crystal, case, functional, remark, "Ir 4f7/2 binding energy (referenced to the Fermi level, calibrated to one measured line) [eV]", ΔE_B(Ir 4f7/2) relative to the substrate line [eV], initial-state contribution to the Ir 4f7/2 core-level shift relative to the substrate peak [eV], final-state contribution to the Ir 4f7/2 core-level shift relative to the substrate peak [eV]
bare (111)-oriented iridium surface, "surface Ir atom (bonded to 9 Ir, and to 2 C and Co of the adsorbate; 0.2 Å above the adsorbate-free surface's top heavy atom) beside intact adsorbed CoCp2, coverage 0.98 per nm²", r²SCAN ΔSCF on r²SCAN+rVV10 geometries, "its lab check passed, but had no case like this; partly dissociated, with a bond stretched by over 18%", 60.61, -0.20, -0.28, 0.08